Calculated properties

* reaction Ru(C6H6)(tmm)* → Ru(cyclo[CCHCHCHCHCH])(tmm)* + H* on Ru(0001) precovered with 7.5 CO per nm², 1.59 nm² cell, tmm: trimethylenemethane: harmonic transition-state theory on RPBE//rev-vdW-DF2 (remark: any barrier to entering the layer is left out; may be too fast, as any rise to the separated fragments isn't counted) log₁₀ of the reaction probability per gas-surface collision at 300 °C, without blocking by the layer -20.9
* monoclinic Ga2O3, vacancy-fluorine pair (V_Ga–F_O), 4 O around the Ga site (mean 1.84 Å) and 3 Ga around the O site (mean 1.91 Å), M = 1 μ_B for charge -1, 0 μ_B for charge -2, charge -1 in its metastable form: DD-r2SCAN (remark: such values missed their lab check) Franck–Condon energy E_FC in final charge state -1, from the ground-state geometry of initial charge state -2 1.35 eV, Huang–Rhys factor in charge state -1, starting from the geometry of charge state -2 32, effective phonon frequency ħΩ for charge state -1 in the -1/-2 configuration coordinate diagram 37 meV, Franck–Condon energy E_FC in final charge state -2, from the ground-state geometry of initial charge state -1 1.46 eV, Huang–Rhys factor in charge state -2, starting from the geometry of charge state -1 32, effective phonon frequency ħΩ for charge state -2 in the -1/-2 configuration coordinate diagram 41 meV